[GGA-PBEsol] Ba2ZrTiO6 (P4/mmm), -3% uniaxial strain along [110]: unit cell dimension a = 5.686 Å, lattice constant c = 4.131 Å, crystal density = 6.343 g/cc, nearest-neighbor distance averaged over all atoms = 2.154 Å, smallest first-neighbour distance of titanium = 1.902 Å, longest Ti bond length in the first coordination shell = 2.066 Å